First-principles data

[DFT-r2SCAN] monoclinic hafnium oxide, Ba–Ca complex (Ba_Hf–Ca_Hf): lowest energy found at a separation of 4.54 Å relative to the nearest-neighbor pair (charge state -4) = -0.05 eV
[DFT-r2SCAN] monoclinic ZrO2 (space group P21/c), Mg on Zr's site next to Sc on Zr's site: lowest energy found at a separation of 4.56 Å relative to the nearest-neighbor pair (charge state -3) = -0.07 eV